Crystal & System & Functional & Remark & Result \\
\hline
amorphous phase of La2Si2O7 & reaction La-O + HCl → La-Cl + H-O of one molecule with one La-O bond, a single bond of length 2.41 Å selected for low TS energy, target La bound to 7 O, departing O bound to 1 Si plus 2 La at 97° and 121° from the bond & PBE0-D3(BJ) on r2SCAN+rVV10 geometries & a learned potential made the glass & theoretical gap of the cell at Γ (before the molecule comes) 6.68 eV \\
amorphous phase of GeSe2 & reaction Se-Se + CH3OH → Se-OCH3 + H-Se of one molecule with one Se-Se bond, at one 2.31 Å bond picked for a low product, with the attacked Se bonded to 1 Se and 1 Ge, and the leaving Se to 1 Se and 1 Ge at an angle of 108° to the bond & r2SCAN+rVV10 & a learned potential made the glass; the highest of 2 saddles & theoretical gap of the cell at Γ (at the transition state) 0.56 eV \\
amorphous GeO2 & reaction Ge-O + HCl → Ge-Cl + H-O of one molecule with one Ge-O bond, at one 1.74 Å bond picked for a low product, with the attacked Ge bonded to 4 O, and the leaving O to 2 Ge at an angle of 136° to the bond & PBE0-D3(BJ) on r2SCAN+rVV10 geometries & a learned potential made the glass; the attacked bond doesn't fully break & theoretical gap of the cell at Γ (at the transition state) 5.14 eV; theoretical gap of the cell at Γ (in the product) 5.54 eV \\
amorphous phase of GeSe & reaction Ge-Se + H2O → Ge-OH + H-Se of one molecule with one Ge-Se bond, at one Ge–Se bond (2.43 Å) chosen for its low-lying transition state, where the attacked Ge has 2 Se and 2 Ge neighbors and the leaving Se has 2 Ge neighbors and a bond angle of 94° & PBE0-D3(BJ) on r2SCAN+rVV10 geometries & a learned potential made the glass; the highest of 2 saddles & theoretical gap of the cell at Γ (at the transition state) 1.79 eV \\
amorphous phase of HfSiO4 & reaction Hf-O + CH3OH → Hf-OCH3 + H-O of one molecule with one Hf-O bond, for one 2.19 Å bond chosen as representative, with 7 O around the Hf under attack and 1 Si plus 2 Hf around the leaving O, at 87° and 136° to the bond & PBE0-D3(BJ) on r2SCAN+rVV10 geometries & a learned potential made the glass; the attacked bond doesn't fully break & theoretical gap of the cell at Γ (at the transition state) 6.81 eV; theoretical gap of the cell at Γ (in the product) 6.59 eV \\
amorphous SiO2 of low density & reaction Si-O + HCl → Si-Cl + H-O of one molecule with one Si-O bond, at one 1.62 Å bond picked for a low transition state, with the attacked Si bonded to 4 O, and the leaving O to 2 Si at an angle of 129° to the bond & PBE0-D3(BJ) on r2SCAN+rVV10 geometries & the glass is a bond-switching model; the attacked bond doesn't fully break & theoretical gap of the cell at Γ (at the transition state) 7.27 eV; theoretical gap of the cell at Γ (in the product) 7.23 eV \\
silicon-rich hydrogenated amorphous silicon nitride (SiN:H) with 13% H (modelled as Si52N56H16) & reaction Si-Si + H2 → Si-H + H-Si of one molecule with one Si-Si bond, at one 2.26 Å bond picked for a low transition state, with the attacked Si bonded to 3 N and 1 Si, and the leaving Si to 3 N and 1 Si at angles of 96°, 109° and 122° to the bond & r2SCAN+rVV10 & the glass is a bond-switching model; a higher saddle may lie on the way & theoretical gap of the cell at Γ (at the transition state) 2.48 eV \\
amorphous SrTiO3 & reaction Sr-O + NH3 → Sr-NH2 + H-O of one molecule with one Sr-O bond, at one 2.5 Å bond picked as typical, with the attacked Sr bonded to 8 O, and the leaving O to 1 Ti and 3 Sr at angles of 94°, 106° and 114° to the bond & PBE0-D3(BJ) on r2SCAN+rVV10 geometries & a learned potential made the glass & theoretical gap of the cell at Γ (before the molecule comes) 5.65 eV; theoretical gap of the cell at Γ (with the molecule beside it, before it reacts) 5.55 eV; theoretical gap of the cell at Γ (at the transition state) 4.64 eV; theoretical gap of the cell at Γ (in the product) 4.61 eV \\
amorphous ZnSnO3 & reaction Zn-O + H2O → Zn-OH + H-O of one molecule with one Zn-O bond, at one 1.99 Å bond picked as typical, with the attacked Zn bonded to 4 O, and the leaving O to 4 Zn at angles of 90°, 109° and 113° to the bond & PBE0-D3(BJ) on r2SCAN+rVV10 geometries & a learned potential made the glass; the search may have missed a lower form & theoretical gap of the cell at Γ (in the product) 2.84 eV \\
amorphous Si-O-C network in which 9% of the atoms are C and none are H (model stoichiometry Si42C10O64) & reaction Si-C + HBr → Si-Br + H-C of one molecule with one Si-C bond, at one 1.88 Å Si–C bond selected for a low transition-state energy, attacked Si coordinated by 2 O and 2 C, leaving C by 4 Si at 87°, 109° and 139° to that bond & PBE0-D3(BJ) on r2SCAN+rVV10 geometries & the glass is a bond-switching model & theoretical gap of the cell at Γ (before the molecule comes) 6.84 eV; theoretical gap of the cell at Γ (with the molecule beside it, before it reacts) 6.83 eV; theoretical gap of the cell at Γ (at the transition state) 4.65 eV; theoretical gap of the cell at Γ (in the product) 6.08 eV \\
amorphous phase of Al2SiO5 & reaction Si-O + HCl → Si-Cl + H-O of one molecule with one Si-O bond, at one 1.6 Å bond of the attacked SiO4 unit, selected for low transition-state energy, the leaving O bridging 1 Si and 1 Al at an angle of 115° & PBE0-D3(BJ) on r2SCAN+rVV10 geometries & a learned potential made the glass; the molecule falls apart with no barrier; the attacked bond doesn't fully break & theoretical gap of the cell at Γ (in the product) 6.48 eV \\
amorphous SiO2 (OH/Si = 1/6, modeled as Si36O75H6) & reaction Si-O + CH3OH → Si-OCH3 + H-O of one molecule with one Si-O bond, breaking one 1.63 Å bond, chosen for its low saddle-point energy, between an attacked Si with 4 O ligands and a leaving O linking 2 Si at an angle of 136° & PBE0-D3(BJ) on r2SCAN+rVV10 geometries & the glass is a bond-switching model & theoretical gap of the cell at Γ (before the molecule comes) 8.26 eV; theoretical gap of the cell at Γ (with the molecule beside it, before it reacts) 7.89 eV; theoretical gap of the cell at Γ (at the transition state) 8.07 eV; theoretical gap of the cell at Γ (in the product) 7.35 eV \\
amorphous La2Hf2O7 & reaction La-O + H2O → La-OH + H-O of one molecule with one La-O bond, at one 2.5 Å bond picked for a low product, with the attacked La bonded to 7 O, and the leaving O to 2 Hf and 1 La at angles of 105° and 108° to the bond & PBE0-D3(BJ) on r2SCAN+rVV10 geometries & a learned potential made the glass & theoretical gap of the cell at Γ (before the molecule comes) 5.87 eV; theoretical gap of the cell at Γ (with the molecule beside it, before it reacts) 6.04 eV \\
amorphous phase of LaAlO3 & reaction La-O + H2 → La-H + H-O of one molecule with one La-O bond, at one 2.22 Å bond selected for low product energy, attacked La coordinated by 6 O, leaving O by 3 La, La–O–La angles of 118° and 127° to the breaking bond & PBE0-D3(BJ) on r2SCAN+rVV10 geometries & a learned potential made the glass & theoretical gap of the cell at Γ (before the molecule comes) 6.00 eV; theoretical gap of the cell at Γ (with the molecule beside it, before it reacts) 6.12 eV \\
amorphous phase of Sc2O3 & reaction Sc-O + HF → Sc-F + H-O of one molecule with one Sc-O bond, for one 2.03 Å bond chosen as representative, with 6 O around the Sc under attack and 4 Sc around the leaving O, at 92°, 98° and 119° to the bond & PBE0-D3(BJ) on r2SCAN+rVV10 geometries & a learned potential made the glass & theoretical gap of the cell at Γ (before the molecule comes) 6.41 eV \\
amorphous phase of CaMgSi2O6 & reaction Mg-O + NH3 → Mg-NH2 + H-O of one molecule with one Mg-O bond, at one 2.19 Å bond picked as typical, with the attacked Mg bonded to 6 O, and the leaving O to 1 Si, 2 Mg and 1 Ca at angles of 93°, 113° and 138° to the bond & r2SCAN+rVV10 & a learned potential made the glass & theoretical gap of the cell at Γ (before the molecule comes) 4.73 eV; theoretical gap of the cell at Γ (with the molecule beside it, before it reacts) 4.70 eV; theoretical gap of the cell at Γ (at the transition state) 4.47 eV; theoretical gap of the cell at Γ (in the product) 4.11 eV \\